DFT results

Calculations on a V2C (111)/HgCdO2 (11-1) stack with r²SCAN+rVV10 with HSE06 band edges (remark: this method failed a lab check: a barrier's change between two metals on one substrate) yield an electron injection barrier of -0.185 eV and a hole injection barrier of 2.04 eV.
Calculations on the Pb (001)/HfO2 (100) (polar orthorhombic hafnia structure) interface with r²SCAN+rVV10 with HSE06 band edges yield an electron injection barrier of 1.48 eV.
Calculations on GaSb (110) covered by Ni2Si with DFT (r2SCAN) yield a specific interface energy γi of 0.995 J/m².
Calculations on LaMg (110) on top of cubic ZnS (110) with r²SCAN+rVV10 (remark: this method failed a lab check: work of separation) yield an ideal work of separation of 1.86 J/m².
With HSE06 with spin–orbit coupling, we obtain for the interface of In0.25Ga0.75As with Al0.375Ga0.625As0.9375Sb0.0625, pseudomorphic on GaAs(001) a ΔEc (Al0.375Ga0.625As0.9375Sb0.0625 relative to In0.25Ga0.75As) of 0.512 eV, a ΔEv (In0.25Ga0.75As relative to Al0.375Ga0.625As0.9375Sb0.0625) of 0.190 eV, a calculated Eg(In0.25Ga0.75As) of 0.950 eV and a calculated Eg(Al0.375Ga0.625As0.9375Sb0.0625) of 1.65 eV.
Calculations on a film of AlInAs2 (100) [zincblende (110)] on trigonal GeO2 (10-11) with r²SCAN+rVV10 with HSE06 band edges yield a ΔEv (AlInAs2 relative to GeO2) of 3.60 eV and a ΔEc (AlInAs2 relative to GeO2) of -0.435 eV.
With r²SCAN+rVV10, we obtain for the Pt (001)/BaO (001) (rock salt structure) interface an interface distance d_int of 2.54 Å.
With r²SCAN+rVV10, we obtain for ZnTe (100) on top of PbZrO3 (001) an ideal work of separation of 1.01 J/m², a minimum interfacial distance of 1.92 Å and an interface dipole of 0.852 eV.
With r²SCAN+rVV10, we obtain for TiN (100) on top of PrCd (100) an ideal work of separation of 1.69 J/m², a minimum interfacial distance of 2.49 Å and a work function of TiN minus that of PrCd of -0.0514 eV.
Calculations on a TaC (100)/InAs (110) stack, coincidence cell 2 with r²SCAN+rVV10 with HSE06 band edges (remark: this method failed a lab check: a barrier's change between two metals on one substrate) yield an electron injection barrier of -0.223 eV and a hole injection barrier of 0.513 eV.
With r²SCAN with HSE06 band edges, we obtain for a-SiO2 covered by AlW (remark: a learned potential made the glass; doubtful) a hole injection barrier of 5.25 eV.
With DFT (r2SCAN), we obtain for hexagonal Ti4GeN3 (P63/mmc, no. 194) a magnetic moment of 0.0 μB/atom.
Calculations on Pm-3m SrTiO3(110) on Cmcm La3TaO7(001) with r²SCAN+rVV10 yield an ideal work of separation of 1.21 J/m², a minimum interfacial distance of 2.09 Å and an interface dipole of -0.216 eV.
With DFT (r2SCAN), we obtain for Zr on Ge(111) a specific interface energy γi of -2.19 J/m².
With r²SCAN+rVV10, we obtain for orthorhombic Cu2SnTe3 (Imm2, no. 44) a formation enthalpy of -0.1 eV atom⁻¹. Measurements on Cu2SnTe3 (phase not stated) find a formation enthalpy of -118.7 kJ/mol (298 K, EMF).
Calculations on MgIn2S4 (100) on top of ZnSe (100) with r²SCAN+rVV10 yield an ideal work of separation of 1.51 J/m², a minimum interfacial distance of 2.33 Å and an interface dipole of -0.180 eV.